LaBi<sub>2</sub>FeO<sub>6</sub> (R3) | r2SCAN+rVV10 | total magnetic moment per atom: 0.50 μB per atom